Simulation summary

We ran GGA-PBEsol on the (11-20) facet of RbPbTlBr6 (space group #149) (11.3 Å film) and found that its ionization potential is 6.62 eV.
We ran GGA-PBEsol on InGaO3 (space group P61) and found that its median energy of the optical transitions is 7.967 eV.
We ran HSE06+D3(BJ) on the point defect Va(V)⁰ (next to 6 S) in W2V2S7Se (space group #156) (36-atom cell) (remark: doubtful) and found that its spin polarisation near the Fermi level is 22.96 % and its net spin moment of the cell is 3.592 μB.
We ran r²SCAN on the point defect v(Cu)⁰ in Cu3SbSe4 (space group #215) (32-atom cell, from the pure elements) and found that its defect formation energy is 0.64 eV.
When the (101) facet of LaTiSb2 (space group #129) (11.9 Å film) is calculated with r²SCAN, the mean distance to the nearest neighbour is 2.927 Å, the distance between the film's outermost nuclei is 11.06 Å and the shortest distance between two atoms is 2.673 Å.
We ran GFN1-xTB (tight binding) on Ag2ZnBr4 (space group #111) and found that its hole mass (harmonic mean over directions) is 2.534 m_e, its shear modulus (Hill average) is 4.57 GPa, its Young's modulus (Hill average) is 12.38 GPa, its elastic constant C11 is 17.46 GPa, its elastic constant C12 is 9.70 GPa and its elastic constant C13 is 13.52 GPa.
When Hf substituting for Cu in MgCu2SiS4 (space group Pmn21) (1 in 8) is calculated with optB86b-vdW, the net spin moment of the cell is 0.997 μB.
When VCoSi (space group #186) is calculated with r²SCAN, the density of states within about 0.2 eV of the Fermi level is 0.272 states/eV per atom.
When the point defect v(Ti)⁰ (14-fold site) in Ti5Si3 (space group #140) (32-atom cell) is calculated with r²SCAN, the density of states within about 0.4 eV of the Fermi level is 0.937 states/eV per atom.
We ran GGA-PBEsol on the point defect Bi(Pt) in L12 TiPt3 (space group #221) (1 in 24) and found that its density of states within about 0.4 eV of the Fermi level is 0.877 states/eV per atom.
We ran N12 on Y8IrZn2 (space group C2/m) and found that its density of states within about 0.4 eV of the Fermi level is 0.937 states/eV per atom.
When Hf4SnSe10 (space group #12) is calculated with r²SCAN+D3(BJ), the lattice constant a is 32.75 Å, the lattice constant b is 3.763 Å and the lattice constant c is 6.228 Å.